Computed values

beta-cristobalite SiO2 (space group I-42d), (110) surface, 8.8 Å film
functional: RPBE+D3
ionization energy: 7.79 eV
measured: SiO2 (amorphous): ionisation energy 9.4 eV

orthorhombic Nb2 Si6 V1 (space group C222), neutral Nb on the vanadium site, 36-atom supercell, referenced to the pure elements
functional: PET-OMat-S (machine-learned potential)
ΔE_f: -0.28 eV

rhombohedral Cd1 Mg1 O6 Sn1 Ti1 (space group R3)
functional: MACE-MPA-0+D3(BJ) (machine-learned potential)
elastic constant C44: 51.08 GPa
maximum phonon frequency at Γ (simulation cell): 645.8 cm^-1
E_mix (ref. Cd2TiSnO6 and Mg2TiSnO6, both R3): 0.515 meV atom⁻¹

(110)-oriented In1 Sb1 surface, film thickness 4.7 Å
functional: DFT-PBE
ionization energy: 4.80 eV
measured: ionisation energy 4.77 eV (single crystal, (110) face, photoelectric threshold)